First-principles data

[rev-vdW-DF2] SiBr4 (P21/c), +0.75% axial strain in the [001] direction: calculated smallest direct gap = 3.859 eV
[LAK] GeSSe (P3m1): mean electron effective mass = 0.35 m_e
[DFT (PBE)] Ti4Pt3NiSi8 (Pm), +1% uniaxial strain along [001]: density of states within about 0.4 eV of the Fermi level = 0.588 states/eV per atom, energy relative to the unstrained cell = 0.631 meV/atom, uniaxial stress, positive in tension = 1.176 GPa
[revPBE] KLaHf2S6 (P4/mmm): formation energy = -1.53 eV/atom
[PET-OMat-S (machine-learned potential)] Zn2Cd3S4Se (R3m): volume = 24.4 Å³/atom
[GFN1-xTB (tight binding)] HfSi2N4 (Pm): volume = 12.9 Å³/atom
[DFT (PBEsol)] siderite (FeCO3) (R-3c), +0.8% equibiaxial strain in (0001): density of states within about 0.2 eV of the Fermi level = 0.927 states/eV per atom, spin polarisation near the Fermi level = -100 %, largest spin moment on one atom = 3.401 μB, energy relative to the unstrained cell = 0.819 meV/atom, mean in-plane stress, positive in tension = 1.933 GPa; vs experiment: unstrained FeCO3 (calcite type, R-3c): ordered moment 5 μB (for Fe, neutron diffraction)
[optB88-vdW] Ta5C3Si2 (C2/m), under an applied pressure of 3 GPa: density of states within about 0.2 eV of the Fermi level = 0.380 states/eV per atom
[DFT (PBEsol)] AlGaIn2N4 (P21), sheared by +1.5% between the [100] and [010] axes: lowest optical phonon at the zone centre (negative if imaginary) = 97.66 cm⁻¹
[PET-OMat-S (machine-learned potential)] Be4HgTe5 (I-4): elastic constant C44 = 38.68 GPa, Poisson's ratio (Hill average) = 0.257, longitudinal speed of sound in a polycrystal = 3.958 km/s, transverse speed of sound in a polycrystal = 2.264 km/s, elastic Debye temperature = 256.2 K
[DFT (PBE)] V3Se4 (C2/m), +1% biaxial strain in the (001) plane: net magnetic moment = 0.29 μB/atom
[DFT (PBEsol)] Fe5Mn3 (Cmm2): net magnetic moment = 1.63 μB/atom
[DFT (PBEsol)] Ru3Ta (Pm-3m): density of states within about 0.2 eV of the Fermi level = 1.096 states/eV per atom, mean Fermi velocity = 4.896 10⁵ m/s
[DFT (PBEsol)] ZnMgSn6O8, ultrathin sheet, under an in-plane biaxial strain of +1%: mean distance to the nearest neighbour = 2.105 Å, height between the outermost atoms = 2.366 Å, shortest distance from O to its first shell of neighbours = 1.987 Å, longest distance from O to its first shell of neighbours = 2.258 Å
[r²SCAN+D3(BJ)] AlBN2 (Pmm2), at 1.5 GPa: volume = 11.1 Å³/atom
[PBE+D3(BJ)] CsRbCl2 (P4/mmm): shear modulus (Hill average) = 10.84 GPa, Young's modulus (Hill average) = 27.12 GPa, elastic constant C11 = 31.79 GPa, elastic constant C12 = 15.22 GPa, elastic constant C13 = 7.45 GPa
[PET-OMat-S (machine-learned potential)] Ga2TeSe, ultrathin sheet, +1% uniaxial strain along the shortest lattice vector: lowest optical phonon at the zone centre (negative if imaginary) = 46.95 cm⁻¹
[DFT (PBE)] GeHf2O6 (C2), +2.4% equibiaxial strain in (100): lattice constant a = 9.953 Å, lattice constant b = 6.172 Å, lattice constant c = 6.548 Å, density = 4.339 g/cm³, mean distance to the nearest neighbour = 1.843 Å, shortest distance from O to its first shell of neighbours = 1.758 Å
[DFT (PBEsol)] YLaB6C6 (R3m): volume = 9.7 Å³/atom
[HSE06@PBE] tetragonal ZrSrO3 (I4/mcm), +1.6% strain along the [001] axis, no transverse cell relaxation: calculated smallest direct gap = 5.492 eV
[DFT (PBEsol)] Na3SI (Pm-3m), R32 starting configuration: calculated smallest direct gap = 2.374 eV
[revPBE] davemaoite (CaSiO3) (Pm-3m): bulk modulus = 191 GPa; vs experiment: bulk modulus 232 GPa (cubic perovskite, extrapolated to zero pressure, with K' = 4.8, multiple-anvil P-V-T)
[DFT (PBE)] Ga2Al3P3As2 (Cm), -1.5% biaxial strain in the (100) plane: lattice constant a = 13.13 Å, lattice constant b = 3.901 Å, lattice constant c = 9.552 Å, density = 3.583 g/cm³, mean distance to the nearest neighbour = 2.386 Å, shortest distance from Al to its first shell of neighbours = 2.372 Å
[vdW-DF-cx] elpasolite YNaRb2F6: bulk modulus = 36 GPa
[DFT (PBEsol)] Sb4S3SeTe2, ultrathin sheet: lattice constant a = 4.016 Å, lattice constant b = 6.942 Å, mean distance to the nearest neighbour = 2.766 Å, height between the outermost atoms = 6.945 Å, shortest distance from Se to its first shell of neighbours = 2.784 Å, longest distance from Se to its first shell of neighbours = 2.793 Å
[DFT (PBE)] AgCo2Ti (P4/mmm) (remark: doubtful: it includes the strain energy of another functional's geometry): formation energy = 0.01 eV/atom
[r²SCAN+D3(BJ)] PbHgO3 (R32): calculated band gap = 0.00 eV
[HSE06 hybrid DFT] LiAsCr4O8 (Imm2): calculated band gap = 2.56 eV
[DFT (PBEsol)] GaIn5N6 (Cm): formation energy = -0.11 eV/atom
[r2SCAN meta-GGA] Cd2SiGeAs4 (I-4): lattice constant a = 5.953 Å, lattice constant c = 11.13 Å, density = 5.266 g/cm³, mean distance to the nearest neighbour = 2.447 Å
[SevenNet-l3i5 (machine-learned potential)] Ni2Al3 (R-3m), +1% equibiaxial strain in (11-20): volume = 13.7 Å³/atom
[optB86b-vdW] Ni2PtCo (C2/m): net magnetic moment = 0.85 μB/atom